- T-phase (P42/nmc) HfO2 (101) film with 6 layers of metal ions and vacuum on both sides, indexed on a 3.6 × 3.6 × 5.2 Å cell, bare, doped with 2 Gd for Hf and 1 O vacancy per 45 Å² cell, dopants in the second cation layer: r2SCAN+rVV10 (remark: not checked against measurements; the doped film is only metastable) mean effective coordination number of Gd 7.6, mean bond length of Gd 2.337 Å, mean Bader charge of Gd 2.12 e, shortest distance from Gd to Gd 3.59 Å, shortest distance from Gd to O vacancy 4.02 Å, mean change in the bond vectors far from the dopants 0.04 Å
- monoclinic ZrO2, space group P21/c, doped with yttrium (6.25% of cation sites) and containing 1.56% compensating oxygen vacancies, clamped to the polar phase's (111) plane at +1% biaxial strain, in its own lowest orientation, one quasi-random Zr30Y2O63 cell: r2SCAN+rVV10 (remark: not checked against measurements) energy relative to the polar Pca21 film 35.3 meV per formula unit
- wurtzite InN (P6_3mc), H(i) center: HSE06 distance from the H atom to its nearest neighbour, N (charge +1) 1.03 Å
- polar Pca2₁ phase of HfO2 with 6.25 cat.% In and 6.25 cat.% Nb, stress-free, one quasi-random Hf28In2Nb2O64 cell: PBEsol mean static permittivity (at fixed strain) 23.3, static permittivity along the long axis a (at fixed strain) 20.7, static permittivity along b (at fixed strain) 25.7, static permittivity along the polar axis c (at fixed strain) 23.3